Simulation summary

According to r²SCAN+rVV10, the Bi2 Sr4 Te1(100) surface (#122) has a γ_surf of 0.62 J/m2.

According to r²SCAN, the Li2 Mo1 N4 Si1(110) surface (#82) has a γ_surf of 1.49 J/m2.

At the r²SCAN level, the (100) surface of NiPtP4 (P21/c) (no spin) shows a γ_surf of 1.37 J/m2.

According to r²SCAN, the As3 C1 V4(20-27) surface (#194) has a γ_surf of 1.74 J/m2.